LuNbO4 [P4/nbm] by DFT-HSE06 -> volume 11.8 Å³ per atom
ZnGa2SiN4 [Pmm2] by DFT-r2SCAN (remark: without LO-TO splitting) -> highest zone-center phonon 882 cm⁻¹